DFT results

- TlZnPO4 [P21]: r2SCAN meta-GGA strongest infrared line 1025 cm-1, strongest infrared line's intensity 808 km/mol, total infrared intensity 4374 km/mol, highest polar longitudinal frequency 1117 cm-1
- tetragonal Li$_2$CN$_2$ [I4/mmm]: r2SCAN meta-GGA strongest infrared line 2058 cm-1, strongest infrared line's intensity 2656 km/mol, total infrared intensity 4095 km/mol, highest polar longitudinal frequency 2215 cm-1
- orthorhombic MgZnTe$_2$ [Pmc2$_1$]: r2SCAN+rVV10 and r2SCAN strongest infrared line 250 cm-1, strongest infrared line's intensity 153 km/mol, total infrared intensity 810 km/mol, highest polar longitudinal frequency 289 cm-1
- rhombohedral Ba$_3$Dy$_4$O$_9$ [R32]: r2SCAN meta-GGA strongest infrared line 239 cm-1, strongest infrared line's intensity 3216 km/mol, total infrared intensity 12651 km/mol, highest polar longitudinal frequency 672 cm-1
- Sr2SnIrO6 [P21/c]: r2SCAN and HSE06 strongest infrared line 601 cm-1, strongest infrared line's intensity 1754 km/mol, total infrared intensity 8854 km/mol, highest polar longitudinal frequency 739 cm-1
- orthorhombic NaHgCl$_3$ [Pnma]: r2SCAN+rVV10 and r2SCAN strongest infrared line 160 cm-1, strongest infrared line's intensity 120 km/mol, total infrared intensity 600 km/mol, highest polar longitudinal frequency 346 cm-1
- tetragonal NaFeAs [P4/nmm]: r2SCAN and PBEsol+U strongest infrared line 218 cm-1, strongest infrared line's intensity 128 km/mol, total infrared intensity 341 km/mol, highest polar longitudinal frequency 258 cm-1
- triclinic Ba(AsF$_6$)$_2$ [P1]: r2SCAN+rVV10 and r2SCAN strongest infrared line 673 cm-1, strongest infrared line's intensity 324 km/mol, total infrared intensity 2837 km/mol, highest polar longitudinal frequency 784 cm-1